Calculated properties

B4Tl2Zr3 (space group P-3m1, #164); r²SCAN+rVV10; net magnetization: 0.1 μ_B/atom
BiS3Sc (space group Fddd, #70); r²SCAN+rVV10; bulk modulus: 41 GPa